DFT results

According to optB88-vdW on rev-vdW-DF2 geometries, an ordered monolayer of the thiol C7H8S (R-SH → RS* + ½ H2, R = benzyl) on pristine Cu(100) (2-molecule cell, 5.26 molecules/nm²) (remark: not checked against measurements; without the metal adatoms that real thiolates bind) has a reaction energy per molecule (from the uncoated surface and the gas, negative if favourable) of -1.81 eV.

According to optB86b-vdW on r2SCAN geometries, vacancy-mediated migration of Li in hexagonal VN [P-6m2] (V-site substitutional–vacancy pair, vacancy also on the V site) (remark: the same calculation in r2SCAN missed its lab check; a structure wasn't relaxed in its final electronic state) has an activation energy of diffusion at a fixed vacancy concentration of 1.69 eV.

According to r2SCAN+rVV10, a 6-atom Ir cluster on the bare m-WO3(001) surface (lowest-energy isomer identified, without surface reaction) (remark: this method missed its lab check) has an energy per atom relative to the bulk metal of 2.39 eV, a binding energy per atom against free atoms (positive if bound) of 5.19 eV, an energy to split into adsorbed clusters of 4 and 2 atoms of 2.74 eV and an energy to split into adsorbed clusters of 3 and 3 atoms of 3.82 eV.

According to PBEsol ΔSCF on r2SCAN+rVV10 geometries, an O atom (bonded to C and Ti, and to Ir of the surface; one of 3 alike) of intact adsorbed Ti(OMe)4 on Ir(111)-(2×2) with 0.25 ML of O in fcc sites (coverage = 0.98/nm2) (remark: its lab check passed, but had no case like this; a bond of the surface opens) has a core-level O 1s binding energy (from the Fermi level, calibrated to one measured line) of 530.99 eV.

At the HSE06 ΔSCF on r2SCAN+rVV10 geometries level, an N atom (in NH2; bonded to 2 H, and to In of the surface) of the adsorbed product of the step NH3 → NH2* + H* (NH3 dissociates at a bond to H) on clean (110) surface of InP (coverage = 0.68/nm2) (remark: not checked against measurements; the product may have lower forms) shows a core-level N 1s binding-energy shift (relative to N bonded to 3 H in gaseous NH3) of -4.04 eV.

According to optB86b-vdW, a stack of two α-In2Se3-type In2Te3 quintuple layers in the AbBcA BaCcB configuration with their tetrahedrally coordinated sides at the outer surfaces (stacking order: bottom → top, anions: uppercase) (remark: not checked against measurements; a layer's own planes slip at some shifts, so it may keep its form only by symmetry; sensitive to the choice of valence shells) has an interlayer spacing between the facing atomic planes of 2.990 Å.

At the HSE06 on r2SCAN geometries level, an O atom (bonded to 3 In and 1 Zn; 3.27 Å from the defect) at interstitial H (charge -1; as H on metal; nearest metals Zn at 1.6 Å, Zn at 2.2 Å, Zn at 2.7 Å, In at 2.8 Å and Zn at 3.0 Å) in amorphous In-Zn-O with In:Zn = 2:1 (remark: such values missed their lab check; a learned potential made the glass; usually not the lowest form at this charge; includes a lasting rearrangement of the glass; the sign means little, as η is near 1) shows a quadrupole coupling C_Q of ¹⁷O of -2.06 MHz.

According to HSE, a Si_La-Y_La pair in A-La2O3 (charge 0, spin 1/2, about Cs symmetry, nucleus: La with 7 O at 2.39 to 2.88 Å, 3.69 Å from the atom with the most spin, mean of 2 alike) (remark: this charge is never the stable one) has a net spin on the atom (in its Voronoi cell) of 0.117 electrons, a net s spin on the atom (in its PAW sphere) of 0.001 electrons, a net p spin on the atom (in its PAW sphere) of 0.005 electrons, a net d spin on the atom (in its PAW sphere) of 0.045 electrons and a net f spin on the atom (in its PAW sphere) of 0.011 electrons.